Computed values

Task: estimate the r²SCAN result for an arsenic atom occupying a sulfur lattice site (As_{S}) (next to 1 Hf and 2 Zr) in a sheet of HfZrTaS6 (1 in every 18 substituted).
Answer: lattice constant a 3.570 Å, unit-cell edge length b 18.66 Å, thickness t measured between outermost atomic centres 3.189 Å, avg. dopant–NN distance (3 neighbors) 2.620 Å and relative change in area per atom 0.936 %